O_i-F_O in corundum (Al2O3) was studied in hybrid DFT (HSE06) (remark: the host may rearrange around F_O–O_i(+2); the host may rearrange around F_O–O_i(+1)), where its (2+/+) thermodynamic transition level above the valence band edge equals 0.90 eV and its (2+/+) thermodynamic transition level below the conduction band edge equals 7.20 eV.

Within DFT (r2SCAN), orthorhombic FeNbP in Pnma is found to have a heat of formation of -0.79 eV per atom.

The (100) surface of CuMo3S4 in P-1 (ending in S over Cu) was studied in DFT (r2SCAN), where its average surface stress (fxx + fyy)/2 (positive in tension) equals 0.1 N/m.

Within hybrid DFT (HSE06), Si_Hf-S_O in m-HfO2 (remark: a level of S_O–Si_Hf may be missing) is found to have a binding energy Eb (energy cost of separating the pair) for S_O^{×} + Si_Hf^{×} → (S_O–Si_Hf)^{×} of 2.07 eV.

Cr_Cu in monoclinic ordered CuGaSe0.5S1.5 in C2 (in the growth that favours it most) was studied in r2SCAN with HSE06 band edges, where its formation energy at the VBM for charge state +2 equals 0.99 eV, its formation energy at the VBM for charge state +1 equals 0.44 eV and its formation energy at the VBM for charge state 0 equals 1.36 eV.

Within r2SCAN+rVV10 with HSE06 band edges, N_Se in triclinic As2Se3 in P-1 (site 2i at 0.32 0.78 0.89) (remark: further charges may be stable) is found to have a number of unpaired electrons (q = 0) of 1 and a number of unpaired electrons (q = -1) of 0.00.

rhombohedral BiO2W in R-3m was studied in r2SCAN+U, where its average volume per atom equals 16.4 Å³/atom.

C_As in rhombohedral As4CdIn4S in R3m (site 3a at 0 0 0.75, in the growth that favours it most) was studied in r2SCAN+rVV10 with HSE06 band edges, where its formation energy with the Fermi level at midgap equals 2.23 eV.

A self-trapped hole in BaAl2(P2O7)2 in P-1 was studied in DFT (r2SCAN), where its self-trapping energy equals 0.91 eV, its Et − Ev equals 2.40 eV and its strain energy of the distorted lattice equals 1.49 eV.

Within hybrid DFT (HSE06), Na_i-B_Si in alpha-quartz O2Si in P3_221 (remark: the host may rearrange around B_Si–Na_i(-2); some electrons of B_Si–Na_i(-2) may be the host's own) is found to have a metastable (-/2-) thermodynamic transition level above the valence band edge of 6.64 eV and a metastable (-/2-) thermodynamic transition level below the conduction band edge of 1.14 eV.

O_Bi in orthorhombic Ba2Bi2Zn in Ibam was studied in r2SCAN+rVV10 with HSE06 band edges, where its (+/-) thermodynamic transition level above the valence band edge equals 0.22 eV and its (+/-) thermodynamic transition level below the conduction band edge equals 0.33 eV.

the columbite-type NiO6V2(110) surface (VO-terminated, with O beneath, from the bulk band edges) was studied in r2SCAN+U, where its IP equals 8.42 eV.

Within r2SCAN with HSE06 band edges, Zr_Sc in tetragonal Ba2FO3Sc in I4mm (in the growth that favours it most) (remark: further charges may be stable) is found to have a formation energy with the Fermi level at midgap of -1.10 eV.

Within DFT (r2SCAN), Si on Y's site next to interstitial O in cubic Y2O3 in Ia-3 (remark: the host may rearrange around Si_Y–O_i(+3)) is found to have a metastable (3+/2+) thermodynamic transition level above the valence band edge of -0.04 eV.

Within r2SCAN+rVV10 with HSE06 band edges, N_O in tetragonal Bi3O2S3 in I4/mmm (in the growth that favours it most) (remark: further charges may be stable) is found to have a formation energy at the VBM for charge state -1 of 3.18 eV.

Within r2SCAN with HSE06 band edges, Mg_Al in anorthite (Al2CaO8Si2) in P-1 (site 2i at 0.02 0.78 0.56, in the growth that favours it most) (remark: further charges may be stable) is found to have a formation energy at the VBM for charge state 0 of 1.94 eV and a formation energy at the VBM for charge state -1 of 4.05 eV.